According to DFT-PBEsol, LaZrN2 (R-3m) (+2.25% biaxial strain in the (0001) plane) has a mean atomic volume of 15 Å^3/atom.
According to MACE-MPA-0 (machine-learned potential), Cr7Ga (I4/mmm) has a formation enthalpy of 0.0 eV/atom.
According to DFT-r2SCAN, CoAg3Au2Sn8 (Pm) has an average distance from the Ag site to its 8 nearest neighbors of 2.883 Å.
At the DFT (LDA) level, ZnTiF6 (P-31c) shows an incompressibility of 79 GPa.
At the HSE12s level, IrCoGa2 (P4/mmm) shows a density of electronic states g(E) within roughly 0.2 eV on either side of the Fermi level of 0.185 states/eV per atom, a degree of spin polarisation around E_F of -12.76 % and a largest local spin magnetic moment μ_spin of 1.588 μ_B.
According to GW (G0W0 from r²SCAN), GeSi5 (Fmm2) has a theoretical band gap of 0.6 eV.
At the DFT-HSE06 level, PbFBr (Cmcm) (started as Cmcm) shows a theoretical min. direct gap of 3.782 eV.
According to DFT-PBEsol, Na2NiCuAs2 (P-6m2) has a formation enthalpy of -0.2 eV/atom.
According to rev-vdW-DF2, ordered AlSe0.5S0.5 (P-6m2) has a wavenumber of the lowest-lying optical phonon at the Brillouin zone centre (negative if imaginary) of 25.25 cm-1.
According to rev-vdW-DF2, Ga4TeSe3 (P63mc) (+1.5% uniaxial strain along [1-100]) has a lattice parameter along the a axis of 3.916 Å, a lattice parameter c of 32.27 Å, a density of 5.030 g/cm³, an average nearest-neighbor distance ⟨d_NN⟩ of 2.496 Å, a d_min(Te–first shell) of 2.633 Å and a longest Te bond length in the first coordination shell of 2.638 Å.
According to WC, Mn2Zn2N (P4/mmm) has a mean atomic volume of 12 Å^3/atom.
According to MACE-MPA-0 (machine-learned potential), Mn2Fe3Pt5 (P4/mmm) (remark: not the ground state) has a C44 of 112.0 GPa, a Hill-averaged Poisson ratio of 0.317, a polycrystalline longitudinal sound velocity of 4.633 km/s, a transverse wave speed c_T in a polycrystalline solid of 2.400 km/s and a Debye temperature (elastic) of 328.9 K.
At the DFT-PBEsol level, ordered PbS0.5Te0.5 (Pmc21) shows a mean atomic volume of 36 Å^3/atom.
According to DFT-PBEsol, Ru3CoPtNi (P4mm) has a formation enthalpy of 0.1 eV/atom.
At the DFT-r2SCAN level, PbCdTe2 (P3m1) shows a mean atomic volume of 41 Å^3/atom.
According to DFT-PBEsol, V4Mo (R-3m) (remark: without LO-TO splitting) has a maximum zone-center phonon frequency (no LO-TO splitting) of 266 cm-1.